Calculated properties

intermetallic Ta<sub>2</sub>Pd (I4/mcm) was studied in DFT-PBEsol, where its electronic DOS in a window of about ±0.2 eV centered on the Fermi energy equals 0.963 states/eV per atom, its G<sub>Hill</sub> equals 70.22 GPa, its Young's modulus E in the Hill approximation equals 191.1 GPa, its single-crystal elastic constant C11 equals 308.4 GPa, its single-crystal elastic constant C12 equals 232.1 GPa and its single-crystal elastic constant C13 equals 138.4 GPa.

intermetallic HfTiMoPt (P4mm) was studied in DFT-PBEsol, where its electronic DOS in a window of about ±0.2 eV centered on the Fermi energy equals 0.698 states/eV per atom, its avg. Fermi velocity v<sub>F</sub> equals 3.557 10⁵ m/s, its G<sub>Hill</sub> equals 67.89 GPa, its Young's modulus E in the Hill approximation equals 182.3 GPa, its single-crystal elastic constant C11 equals 288.8 GPa and its single-crystal elastic constant C12 equals 157.4 GPa.

Within TASK, ZrTe<sub>2</sub> (zirconium telluride) (R-3m) is found to have an electronic DOS in a window of about ±0.2 eV centered on the Fermi energy of 0.114 states/eV per atom.

intermetallic V<sub>4</sub>FeW<sub>3</sub> (Im-3m) was studied in DFT-PBEsol, where its electronic DOS in a window of about ±0.2 eV centered on the Fermi energy equals 0.542 states/eV per atom.